Task: estimate the MS2 result for the (11-20) facet of Cd$_5$S$_3$Se$_2$ [R3m] (6.4 Å film).
Answer: CBM depth below vacuum 4.06 eV

Q: What does vdW-DF-cx give for a Cl-on-S substitution (Cl$_\text{S}$) in gallium(II) sulfide (GaS) [R-3m] (under +2.4% of biaxial strain in the (0001) plane, 1 in 32) (remark: doubtful: it includes the strain energy of another functional's geometry)?
A: The substitutional energy is 1.02 eV.

Q: What does PET-OMAD-S+D3(BJ) (machine-learned potential) give for a neutral S-on-Se antisite in Zn3S2Se [Cm] (under +1.2% of biaxial strain in the (11-20) plane ({110} on the underlying cubic axes), 24-atom cell, from the pure elements)?
A: The formation energy E$_f$ is -0.43 eV.

Q: What does rev-vdW-DF2 give for an isolated sheet of AsBrSn₂ [No. 31] (thickness of 2 layers)?
A: The ionization potential is 5.32 eV.

Task: estimate the WC result for K2Na3Ag3Se4 [Cm] (remark: doubtful: it includes the strain energy of another functional's geometry).
Answer: formation energy per atom -0.70 eV/atom

Task: estimate the r²SCAN result for CuPt-ordered InGaSb$_2$ [R3m] (remark: doubtful).
Answer: density of states within about 0.2 eV of the Fermi energy 0.010 states/eV per atom

Q: What does revPBE give for the (110) surface of MgLaAuAl [F-43m] (10.2 Å film)?
A: The electron work function is 2.97 eV.

Q: What does r2SCAN+rVV10 give for a Sc-on-W substitution (Sc$_\text{W}$) in a sheet of tungsten ditelluride (WTe$_2$) (1 in 12)?
A: The largest on-site spin moment is 0.319 μB.

Task: estimate the r²SCAN result for Se substituting for As (site 5 of 6) in GaB5As6 [Cm] (1 in 18).
Answer: substitutional energy 1.70 eV

Q: What does mBJ give for rutile (titanium dioxide)?
A: The theoretical largest energy gap near the Fermi level is 2.733 eV and the theoretical HOMO-LUMO gap is 2.733 eV.
In the lab, it shows a band gap of 3.03 eV (rutile, direct forbidden).

Task: estimate the optB86b-vdW result for the (010) surface of TaWSi4 [Cmmm] (8.0 Å film).
Answer: electron work function 4.42 eV

Q: What does GGA-PBEsol give for the (10-10) facet of NiAs-type chromium antimonide [P6$_3$/mmc] (3.4 Å film)?
A: The net magnetization is 1.53 μB per atom.